{"compound": "Pd4Cu3In2", "space_group": "#12", "method": "MACE-MPA-0 (machine-learned potential)", "formation enthalpy [eV/atom]": -0.32}
{"compound": "ordered Al0.5In0.5S", "space_group": "#31", "method": "PBEsol", "polycrystalline transverse sound velocity [km s⁻¹]": 2.374, "θD^el [K]": 280.6}
{"compound": "Mg14ZnGa", "space_group": "#187", "system": "neutral Mg vacancy (next to 12 Mg), vs. pure elements, 48 atoms/cell", "method": "r2SCAN", "remark": "doubtful", "formation energy E_f [eV]": 0.73}
{"compound": "ZrNiGe", "space_group": "#186", "system": "(10-10) surface, film thickness 10.6 Å", "method": "LDA", "remark": "doubtful: it includes the strain energy of another functional's geometry", "surface energy [J/m2]": 2.67}
{"compound": "CoCu3", "space_group": "#187", "method": "EAM (force field)", "min. optical phonon freq. at Γ (imag. as negative) [cm⁻¹]": 72.21}
{"compound": "CuAl2Se4", "space_group": "#121", "system": "(1 0 1) surface, film thickness 4.8 Å", "method": "HSE06", "theoretical band gap [eV]": 0.00}
{"compound": "Zr5AgIn4", "space_group": "#123", "system": "Ge-on-In substitution (site 1 of 2), 1 of 16 replaced", "method": "r2SCAN", "DOS within ~0.4 eV of EF [states/eV per atom]": 0.632}
{"compound": "scandium sesquisulfide (Sc2S3)", "space_group": "#70", "system": "La-on-Sc substitution (site 2 of 2), 1 of 16 replaced", "method": "HISS", "theoretical largest energy gap near the Fermi level [eV]": 2.565, "theoretical HOMO-LUMO gap [eV]": 2.565, "lab value": "undoped Sc2S3 (Fddd): band gap = 2.8 eV"}
{"compound": "NbW3Se5Te3", "space_group": "P3m1", "system": "neutral Se vacancy (site 1 of 5), 36-atom cell", "method": "HSEsol", "DOS within ~0.4 eV of EF [states/eV per atom]": 0.216}
{"compound": "ordered YGa0.75Al0.25", "space_group": "#25", "system": "neutral interstitial Xe atom, vs. pure elements, 32 atoms/cell", "method": "HSE06", "remark": "doubtful: it includes the strain energy of another functional's geometry", "formation energy E_f [eV]": 5.84}
{"compound": "Co5Al", "space_group": "P-62m", "system": "(10-10) surface, 11.2 Å film", "method": "PBEsol", "mean nearest-neighbour distance [angstrom]": 2.392, "distance between the top and bottom atomic planes of the slab [angstrom]": 9.712, "shortest interatomic distance [angstrom]": 2.329}
{"compound": "Ge3Si2C", "space_group": "#156", "system": "(11-20) surface, film thickness 5.6 Å", "method": "PET-OMAD-S (machine-learned potential)", "surface energy [J/m2]": 0.80}
{"compound": "MoPt6Ni5", "space_group": "#71", "method": "r2SCAN", "DOS within ~0.4 eV of EF [states/eV per atom]": 0.949, "spin polarization around the Fermi energy [%]": -46.27, "highest spin magnetic moment among all atomic sites [μ_B]": 0.884}
{"compound": "Al9NiPt5", "space_group": "#146", "method": "MACE-MPA-0 (machine-learned potential)", "polycrystalline shear modulus in the Voigt-Reuss-Hill approximation [GPa]": 73.54, "Young's modulus (Voigt–Reuss–Hill average) [GPa]": 190.9, "highest Gamma-point phonon wavenumber of the calculated cell [cm⁻¹]": 353.8, "ΔE_mix vs. P-3m1 Al3Ni2 and P-3m1 Al3Pt2 [meV per atom]": 6.965, "Poisson's ratio from the Hill-averaged bulk and shear moduli": 0.298, "longitudinal sound speed in the polycrystalline material [km s⁻¹]": 5.349}
{"compound": "Y4Au3Zn", "space_group": "#123", "method": "r2SCAN", "DOS within ~0.4 eV of EF [states/eV per atom]": 0.599}
{"compound": "SrCo2PAs", "space_group": "#107", "system": "(1 0 0) surface, film thickness 5.7 Å", "method": "r2SCAN", "remark": "doubtful: it includes the strain energy of another functional's geometry", "surface energy [J/m2]": 1.35}
{"compound": "cordierite (Mg2Al4Si5O18)", "system": "neutral Al vacancy (site 2 of 2), 58-atom supercell", "method": "r2SCAN", "mean radial displacement of the defect's first coordination shell (positive outward) [angstrom]": 0.023, "greatest distance moved by any host atom [angstrom]": 0.214}
{"compound": "KCuTe", "space_group": "#187", "system": "(11-20) surface, film thickness 6.6 Å", "method": "r2SCAN", "CBM depth below vacuum [eV]": 2.18}
{"compound": "magnesium carbodiimide (MgCN2)", "space_group": "#166", "system": "Pd-on-Mg substitution, 1 of 16 replaced", "method": "mBJ", "total magnetic moment per cell [μ_B]": 2, "highest spin magnetic moment among all atomic sites [μ_B]": 1.312}
{"compound": "tetragonal thallium monosulfide", "space_group": "#140", "system": "Zn-on-Tl substitution (4-fold site), 1 of 16 replaced", "method": "r2SCAN", "cell length a [angstrom]": 7.771, "lattice parameter c [angstrom]": 6.841, "mean dopant–neighbour distance over the 4 closest atoms [angstrom]": 2.395, "lattice volume change on a per-atom basis [%]": -3.337}
{"compound": "Pt3Cu5", "space_group": "#65", "system": "Zn-on-Cu substitution (site 1 of 3), 1 of 20 replaced", "method": "PBEsol", "DOS within ~0.4 eV of EF [states/eV per atom]": 0.680}
{"compound": "NbRh5", "system": "(100) thin film, thickness ~8 Å, Hf replacing the outermost Nb atoms", "method": "HSE06", "DOS within ~0.2 eV of EF [states/eV per atom]": 0.903}
{"compound": "NiSeS", "space_group": "#198", "system": "(0 0 1) surface, film thickness 14.2 Å", "method": "MS-B86bl", "remark": "doubtful: it includes the strain energy of another functional's geometry", "surface energy [J/m2]": 0.15}
{"compound": "Ag3Ga2Al6", "space_group": "#166", "system": "Pb-on-Al substitution (next to 9 Al and 3 Ga), 1 of 24 replaced", "method": "BEEF-vdW", "remark": "doubtful", "DOS within ~0.4 eV of EF [states/eV per atom]": 0.335}